monoclinic hafnium dioxide (space group P2_1/c), As dopant on an O site, 3-coordinate O site, mean O–Hf bond length 2.08 Å, spin-only moments 0 μB (charge +5) and 1 μB (charge +4), charge +4 in a higher-lying local minimum by DFT-HSE06 (remark: it has rearranged away from the named sites; one charge is never the lowest (negative U); such barriers missed their lab check, and real ones can be far lower) => classical capture barrier from the configuration-coordinate curves (electron capture at charge +5) 2.22 eV
β-Si3N4 (space group P63/m), Os on Si's site, net spin 1 μB at charge -1 and 0 μB at charge -2, in a metastable form at charge -1 by DFT-r2SCAN (remark: one charge is never the lowest (negative U); the spin is unsure; from an extrapolated curve; such barriers missed their lab check, and real ones can be far lower) => classical capture barrier from the configuration-coordinate curves (hole capture at charge -2) 0.34 eV
α-gallium(III) nitride, complex of a Sc dopant on a Ga site and a vacancy on the N sublattice, total magnetization (μB): 0 for q = +3, 1 for q = +2, metastable minimum for q = +3 by DFT-r2SCAN (remark: the pair isn't bound at some charges; one charge would lose its carrier to a band; such barriers missed their lab check, and real ones can be far lower) => classical capture barrier from the configuration-coordinate curves (electron capture at charge +3) 1.66 eV, Marcus capture barrier (electron capture at charge +3) 1.87 eV, classical capture barrier from the configuration-coordinate curves (hole capture at charge +2) 0.41 eV, Marcus capture barrier (hole capture at charge +2) 0.40 eV
diamond cubic Si (space group Fd-3m), Sc on Si's site, net spin 1 μB at charge 0 and 0 μB at charge -1 by HISS (remark: from an extrapolated curve; such barriers missed their lab check, and real ones can be far lower) => classical capture barrier from the configuration-coordinate curves (hole capture at charge -1) 0.06 eV